DFT results

A substitutional nitrogen impurity at the selenium site (N(Se)) in Zn3In2Se6 in R3 (site 3a: 0 0 0.3) was studied in r2SCAN+rVV10 with HSE06 band edges (remark: further charges may be stable), where its acceptor ionization energy (0/-) equals 0.41 eV and its (0/-) acceptor level below the conduction band equals 1.47 eV.

A substitutional chlorine impurity at the oxygen site (Cl(O)) in Ca2Pt3O8 in R-3m (direct coordinates 0 0 0.1, Wyckoff symbol 6c) was studied in DD-RSH-CAM, where its (+/0) donor level above the valence band equals 1.89 eV and its donor ionization energy (+/0) equals 2.28 eV.

Within r2SCAN with HSE06 band edges, interstitial gold (Au(i)) in Ba4AgAuO6 in Cmcm (remark: further charges may be stable) is found to have an E_ZPL (hole capture, initial charge 0) of 2.08 eV, a structural relaxation energy after a defect of charge 0 captures a hole of 1.04 eV, an avg. phonon energy (h⁺ capture at q = 0) of 42 meV, a lower-bound Huang-Rhys factor for capture of a hole by the defect with charge 0 of 25.1, a classical barrier for nonradiative hole capture in charge state 0 of 0.26 eV and an emission peak energy for radiative hole capture in charge state 0 of 1.04 eV.

the PrCrB4(100) surface in Pbam (top layer B, then B and PrCrB) was studied in r²SCAN, where its tensile surface stress τ averaged over in-plane directions equals 1.1 N/m.

MnSeS in R3m was studied in r2SCAN+rVV10, where its layer thickness between outermost atomic planes equals 2.78 angstrom, its lattice strain on going from bulk to free-standing monolayer equals 0.0 %, its centre-to-centre layer separation in the crystal equals 5.90 angstrom and its shortest interlayer contact equals 3.68 angstrom.

the Ga4GeS7(010) surface in Pc (top layer GaS, then Ge) was studied in r²SCAN, where its surface energy equals 0.29 J/m^2.

Interstitial lutetium (Lu(i)) in Lu2Mo3O12 in Pbcn was studied in r2SCAN with HSE06 band edges, where its emission linewidth at 300 K for hole capture by the +2 charge state equals 0.77 eV.

Within r2SCAN+rVV10, the C20H26O16Zn2(001) surface in P-1 (top layer 2 H, then O) is found to have a surface energy of 0.38 J/m^2.